DFT results

## W$_{2}$Bi$_{2}$O$_{9}$ [Pbcn]
r²SCAN results
mean on-site force constant Φ$_{ii}$ of Bi: 185 N/m
mean on-site force constant Φ$_{ii}$ of W: 752 N/m
mean on-site force constant Φ$_{ii}$ of O: 234 N/m

## orthorhombic Sr2ZnBiAs [Cmc21]
r2SCAN+rVV10 results
single-axis rms displacement u$_{rms}$ (Sr, 298 K): 0.112 Å
single-axis rms displacement u$_{rms}$ (Zn, 298 K): 0.124 Å
single-axis rms displacement u$_{rms}$ (Bi, 298 K): 0.104 Å
single-axis rms displacement u$_{rms}$ (As, 298 K): 0.100 Å